- MgHgTe₂ (space group I-42d), temperature: 300, mass of: Mg, mass: 200.6: Boltzmann equation in r2SCAN, with Mg's mass set to 200.6 orientation-averaged phonon thermal conductivity at 300 K from the Boltzmann transport equation using r²SCAN and a modified mass for one element 1.14 W/mK, largest eigenvalue of κ_lat (r2SCAN, phonon BTE, T = 300 K, one element's mass altered) 1.17 W/mK, minimum over directions of the lattice thermal conductivity κl at 300 K from r2SCAN Boltzmann transport with mass substitution on one element 1.13 W/mK, lattice thermal conductivity anisotropy κ_max/κ_min at 300 K with one element's mass changed (BTE, r2SCAN) 1.04, isotopically pure average lattice thermal conductivity at 300 K (r2SCAN, BTE, one element's mass changed) 1.15 W/mK, average phonon linewidth-to-frequency ratio at 300 K from the r2SCAN Boltzmann transport equation with the mass of one element modified 3.64 %
- Sc₃ZrO (space group P4/mmm): r2SCAN meta-GGA max. atomic moment 1.02 μ_B, net magnetization 0.00 T, abs((N_↑ − N_↓)/(N_↑ + N_↓)) at EF 0.00 %, energetic preference for ferromagnetism over the lowest-lying alternative ordering -35 meV per magnetic atom